Formula, Symmetry, Case, Method, Remark, Theoretical band gap [eV], lab value
wurtzite magnesium telluride, -, -4.5% axial strain in the [11-20] direction, PBEsol, -, 2.2, "unstrained MgTe (β, wurtzite, P63mc): band gap = 3.49 eV (direct)"
HgF2, Pnma, -, HSE06, -, 2.4, -
Sn8Au2Pd3Co, No. 6, -, HSE06, -, 0.0, -
AuRh3, No. 65, with the lattice vectors of Pt3Au, r2SCAN-L, -, 0.0, -
InCu3CaS4, No. 40, -, HSE06, -, 1.8, -
xenon tetrafluoride, No. 87, +1.5% [001]/[110] shear strain, HSE06+D3, -, 5.3, -
CdNb5, No. 65, -, LDA, -, 0.0, -
Pt6Rh2CoSc3, No. 12, -, HSE06, -, 0.0, -
RuZr2Ge2, No. 127, +1% axial strain in the [110] direction, HSEsol, -, 0.0, -
TeSe3O, P1, +4.5% uniaxial strain along [010], HSE06, -, 1.8, -
Pd2Pt5Nb, No. 139, -, HSE06, -, 0.0, -
MnYC, No. 131, -, HSE06, not the ground state, 0.0, -